Simulation summary

Formula  Symmetry  Method  Remark  Energy of mixing from WMo3Te8 and WMo3S8 in the Pmm2 structure [meV/atom]
WMo3Te2S6  Pm  LDA  doubtful: it includes the strain energy of another functional's geometry  21.71